Calculated properties

CaAs in P-62m | rev-vdW-DF2 | ΔEf: -1.16 eV per atom
CePa2O7 in Immm | r2SCAN+rVV10 | ΔEf: -3.73 eV per atom